r²SCAN+rVV10 gives PaPdCsSe3 in P21/m a plasma frequency of 0.91 eV, a Fermi velocity v_F (rms) of 1.37 ×10⁵ m/s, a product of resistivity and mean free path of 124 ×10⁻¹⁶ Ω m², an ω_p,min of 0.11 eV, a maximum plasma energy ħω_p of 1.56 eV and a ρλ along the most favorable axis of 43.5 ×10⁻¹⁶ Ω m².
r2SCAN predicts that Zr2Pt2In in P4/mbm has a plasma frequency of 4.21 eV, a Fermi velocity v_F (rms) of 5.56 ×10⁵ m/s, a product of resistivity and mean free path of 16.3 ×10⁻¹⁶ Ω m², an ω_p,min of 2.78 eV, a maximum plasma energy ħω_p of 6.14 eV and a ρλ along the most favorable axis of 8.32 ×10⁻¹⁶ Ω m².
r2SCAN predicts that Ir4RhY5 in P4/mmm has a plasma frequency of 3.21 eV, a Fermi velocity v_F (rms) of 5.66 ×10⁵ m/s, a product of resistivity and mean free path of 31.0 ×10⁻¹⁶ Ω m², an ω_p,min of 2.81 eV, a maximum plasma energy ħω_p of 3.90 eV and a ρλ along the most favorable axis of 22.2 ×10⁻¹⁶ Ω m².
r2SCAN gives Ga4Co5Fe in P4/mmm a plasma frequency of 4.25 eV, a Fermi velocity v_F (rms) of 5.65 ×10⁵ m/s, a product of resistivity and mean free path of 15.9 ×10⁻¹⁶ Ω m², an ω_p,min of 2.28 eV, a maximum plasma energy ħω_p of 4.95 eV and a ρλ along the most favorable axis of 11.5 ×10⁻¹⁶ Ω m².
r2SCAN predicts that Cu2Pt3Rh in P4/mmm has a plasma frequency of 6.23 eV, a Fermi velocity v_F (rms) of 5.13 ×10⁵ m/s, a product of resistivity and mean free path of 7.58 ×10⁻¹⁶ Ω m², an ω_p,min of 5.30 eV, a maximum plasma energy ħω_p of 6.64 eV and a ρλ along the most favorable axis of 6.60 ×10⁻¹⁶ Ω m².
r2SCAN gives CuPdHf2 in P4/mmm a plasma frequency of 4.50 eV, a Fermi velocity v_F (rms) of 3.77 ×10⁵ m/s, a product of resistivity and mean free path of 10.1 ×10⁻¹⁶ Ω m², an ω_p,min of 4.46 eV, a maximum plasma energy ħω_p of 4.52 eV and a ρλ along the most favorable axis of 10.0 ×10⁻¹⁶ Ω m².
r2SCAN gives TiRhMnSe4 in Cm a plasma frequency of 1.70 eV, a Fermi velocity v_F (rms) of 2.76 ×10⁵ m/s, a product of resistivity and mean free path of 49.6 ×10⁻¹⁶ Ω m², an ω_p,min of 1.12 eV, a maximum plasma energy ħω_p of 1.96 eV and a ρλ along the most favorable axis of 36.4 ×10⁻¹⁶ Ω m².
r²SCAN+rVV10 gives Au3MgBa2Sb4 in P-4m2 a plasma frequency of 3.93 eV, a Fermi velocity v_F (rms) of 11.2 ×10⁵ m/s, a product of resistivity and mean free path of 36.9 ×10⁻¹⁶ Ω m², an ω_p,min of 0.70 eV, a maximum plasma energy ħω_p of 4.79 eV and a ρλ along the most favorable axis of 25.0 ×10⁻¹⁶ Ω m².
r2SCAN gives Al4GaZn2 in R-3m a plasma frequency of 10.35 eV, a Fermi velocity v_F (rms) of 13.9 ×10⁵ m/s, a product of resistivity and mean free path of 6.69 ×10⁻¹⁶ Ω m², an ω_p,min of 10.20 eV, a maximum plasma energy ħω_p of 10.64 eV and a ρλ along the most favorable axis of 6.68 ×10⁻¹⁶ Ω m².
r2SCAN predicts that Pt2Pd6Zr in C2/m has a plasma frequency of 3.56 eV, a Fermi velocity v_F (rms) of 2.81 ×10⁵ m/s, a product of resistivity and mean free path of 13.5 ×10⁻¹⁶ Ω m², an ω_p,min of 3.21 eV, a maximum plasma energy ħω_p of 3.98 eV and a ρλ along the most favorable axis of 11.4 ×10⁻¹⁶ Ω m².
r2SCAN gives InRuY2C in P4/mmm a plasma frequency of 4.21 eV, a Fermi velocity v_F (rms) of 5.05 ×10⁵ m/s, a product of resistivity and mean free path of 15.1 ×10⁻¹⁶ Ω m², an ω_p,min of 3.91 eV, a maximum plasma energy ħω_p of 4.77 eV and a ρλ along the most favorable axis of 12.2 ×10⁻¹⁶ Ω m².
r2SCAN gives Ga4Hf3 in Cmcm a plasma frequency of 3.53 eV, a Fermi velocity v_F (rms) of 4.46 ×10⁵ m/s, a product of resistivity and mean free path of 18.5 ×10⁻¹⁶ Ω m², an ω_p,min of 3.46 eV, a maximum plasma energy ħω_p of 3.60 eV and a ρλ along the most favorable axis of 17.4 ×10⁻¹⁶ Ω m².
r2SCAN predicts that Nb7Fe3B8 in P6/mmm has a plasma frequency of 2.65 eV, a Fermi velocity v_F (rms) of 3.41 ×10⁵ m/s, a product of resistivity and mean free path of 25.2 ×10⁻¹⁶ Ω m², an ω_p,min of 2.59 eV, a maximum plasma energy ħω_p of 2.68 eV and a ρλ along the most favorable axis of 24.8 ×10⁻¹⁶ Ω m².
r2SCAN gives Mn3V2Si in Cmmm a plasma frequency of 3.29 eV, a Fermi velocity v_F (rms) of 4.05 ×10⁵ m/s, a product of resistivity and mean free path of 20.2 ×10⁻¹⁶ Ω m², an ω_p,min of 2.63 eV, a maximum plasma energy ħω_p of 4.21 eV and a ρλ along the most favorable axis of 14.0 ×10⁻¹⁶ Ω m².
r2SCAN gives Sn2Ni2Ba in C2/m a plasma frequency of 3.59 eV, a Fermi velocity v_F (rms) of 5.06 ×10⁵ m/s, a product of resistivity and mean free path of 20.9 ×10⁻¹⁶ Ω m², an ω_p,min of 3.46 eV, a maximum plasma energy ħω_p of 3.76 eV and a ρλ along the most favorable axis of 20.0 ×10⁻¹⁶ Ω m².
r²SCAN+rVV10 predicts that TaNb2Te4S2 in P3m1 has a plasma frequency of 1.77 eV, a Fermi velocity v_F (rms) of 2.20 ×10⁵ m/s, a product of resistivity and mean free path of 42.5 ×10⁻¹⁶ Ω m², an ω_p,min of 0.41 eV, a maximum plasma energy ħω_p of 2.15 eV and a ρλ along the most favorable axis of 29.4 ×10⁻¹⁶ Ω m².
r²SCAN+rVV10 predicts that Ga2Hg2Br7 in Cm has a plasma frequency of 1.28 eV, a Fermi velocity v_F (rms) of 2.54 ×10⁵ m/s, a product of resistivity and mean free path of 81.3 ×10⁻¹⁶ Ω m², an ω_p,min of 0.61 eV, a maximum plasma energy ħω_p of 1.84 eV and a ρλ along the most favorable axis of 43.5 ×10⁻¹⁶ Ω m².
r2SCAN predicts that PtIr3Sr2As4 in P-4m2 has a plasma frequency of 3.24 eV, a Fermi velocity v_F (rms) of 4.14 ×10⁵ m/s, a product of resistivity and mean free path of 20.9 ×10⁻¹⁶ Ω m², an ω_p,min of 1.80 eV, a maximum plasma energy ħω_p of 3.76 eV and a ρλ along the most favorable axis of 15.7 ×10⁻¹⁶ Ω m².
r2SCAN gives Ti3MnLi4S8 in R-3m a plasma frequency of 1.51 eV, a Fermi velocity v_F (rms) of 2.56 ×10⁵ m/s, a product of resistivity and mean free path of 56.9 ×10⁻¹⁶ Ω m², an ω_p,min of 0.16 eV, a maximum plasma energy ħω_p of 1.85 eV and a ρλ along the most favorable axis of 38.1 ×10⁻¹⁶ Ω m².
r2SCAN gives RuNb3B7 in Cmcm a plasma frequency of 3.86 eV, a Fermi velocity v_F (rms) of 4.66 ×10⁵ m/s, a product of resistivity and mean free path of 16.7 ×10⁻¹⁶ Ω m², an ω_p,min of 3.46 eV, a maximum plasma energy ħω_p of 4.17 eV and a ρλ along the most favorable axis of 14.3 ×10⁻¹⁶ Ω m².
r2SCAN predicts that Zn2IrSc8 in C2/m has a plasma frequency of 1.90 eV, a Fermi velocity v_F (rms) of 2.22 ×10⁵ m/s, a product of resistivity and mean free path of 31.8 ×10⁻¹⁶ Ω m², an ω_p,min of 1.67 eV, a maximum plasma energy ħω_p of 2.06 eV and a ρλ along the most favorable axis of 28.6 ×10⁻¹⁶ Ω m².
r2SCAN predicts that LaCo4Si4 in I4/m has a plasma frequency of 2.22 eV, a Fermi velocity v_F (rms) of 3.13 ×10⁵ m/s, a product of resistivity and mean free path of 33.3 ×10⁻¹⁶ Ω m², an ω_p,min of 2.09 eV, a maximum plasma energy ħω_p of 2.45 eV and a ρλ along the most favorable axis of 27.9 ×10⁻¹⁶ Ω m².
r2SCAN predicts that Ca8MgAu2 in C2/m has a plasma frequency of 2.58 eV, a Fermi velocity v_F (rms) of 3.56 ×10⁵ m/s, a product of resistivity and mean free path of 28.7 ×10⁻¹⁶ Ω m², an ω_p,min of 2.32 eV, a maximum plasma energy ħω_p of 2.73 eV and a ρλ along the most favorable axis of 26.6 ×10⁻¹⁶ Ω m².
r2SCAN gives IrCoLaGe2 in I-4m2 a plasma frequency of 3.35 eV, a Fermi velocity v_F (rms) of 3.83 ×10⁵ m/s, a product of resistivity and mean free path of 17.6 ×10⁻¹⁶ Ω m², an ω_p,min of 3.11 eV, a maximum plasma energy ħω_p of 3.78 eV and a ρλ along the most favorable axis of 14.6 ×10⁻¹⁶ Ω m².
r2SCAN gives Nb5Ti5P6 in Amm2 a plasma frequency of 2.02 eV, a Fermi velocity v_F (rms) of 2.03 ×10⁵ m/s, a product of resistivity and mean free path of 26.9 ×10⁻¹⁶ Ω m², an ω_p,min of 1.87 eV, a maximum plasma energy ħω_p of 2.24 eV and a ρλ along the most favorable axis of 23.3 ×10⁻¹⁶ Ω m².
r2SCAN predicts that Al12ZrMg16 in R3m has a plasma frequency of 3.31 eV, a Fermi velocity v_F (rms) of 4.73 ×10⁵ m/s, a product of resistivity and mean free path of 23.9 ×10⁻¹⁶ Ω m², an ω_p,min of 3.17 eV, a maximum plasma energy ħω_p of 3.38 eV and a ρλ along the most favorable axis of 22.6 ×10⁻¹⁶ Ω m².
r2SCAN gives Ti5Sc in C2/c a plasma frequency of 2.10 eV, a Fermi velocity v_F (rms) of 1.97 ×10⁵ m/s, a product of resistivity and mean free path of 25.4 ×10⁻¹⁶ Ω m², an ω_p,min of 1.85 eV, a maximum plasma energy ħω_p of 2.40 eV and a ρλ along the most favorable axis of 22.4 ×10⁻¹⁶ Ω m².
r²SCAN+rVV10 predicts that InCa4N in Cmcm has a plasma frequency of 1.96 eV, a Fermi velocity v_F (rms) of 3.32 ×10⁵ m/s, a product of resistivity and mean free path of 48.3 ×10⁻¹⁶ Ω m², an ω_p,min of 0.59 eV, a maximum plasma energy ħω_p of 3.01 eV and a ρλ along the most favorable axis of 23.3 ×10⁻¹⁶ Ω m².
r2SCAN gives Mg2AgAl3 in P63/mmc a plasma frequency of 5.53 eV, a Fermi velocity v_F (rms) of 7.73 ×10⁵ m/s, a product of resistivity and mean free path of 13.4 ×10⁻¹⁶ Ω m², an ω_p,min of 4.23 eV, a maximum plasma energy ħω_p of 6.08 eV and a ρλ along the most favorable axis of 11.4 ×10⁻¹⁶ Ω m².
r2SCAN gives Nb4Zr2C3Sb3 in C2/c a plasma frequency of 3.04 eV, a Fermi velocity v_F (rms) of 4.22 ×10⁵ m/s, a product of resistivity and mean free path of 24.3 ×10⁻¹⁶ Ω m², an ω_p,min of 2.80 eV, a maximum plasma energy ħω_p of 3.42 eV and a ρλ along the most favorable axis of 20.5 ×10⁻¹⁶ Ω m².
r2SCAN predicts that SrSc(PO4)2 in C2/m has a plasma frequency of 1.16 eV, a Fermi velocity v_F (rms) of 1.60 ×10⁵ m/s, a product of resistivity and mean free path of 60.2 ×10⁻¹⁶ Ω m², an ω_p,min of 0.69 eV, a maximum plasma energy ħω_p of 1.48 eV and a ρλ along the most favorable axis of 36.8 ×10⁻¹⁶ Ω m².
r2SCAN predicts that Nb3C2 in Fddd has a plasma frequency of 2.72 eV, a Fermi velocity v_F (rms) of 2.54 ×10⁵ m/s, a product of resistivity and mean free path of 18.6 ×10⁻¹⁶ Ω m², an ω_p,min of 2.17 eV, a maximum plasma energy ħω_p of 3.20 eV and a ρλ along the most favorable axis of 13.7 ×10⁻¹⁶ Ω m².